Computed values

Task: estimate the r2SCAN result for Ca1 La13 Zr2 (P4/mmm) (two solute atoms far from each other).
Answer: closest separation of the Ca atom pair 7.325 Å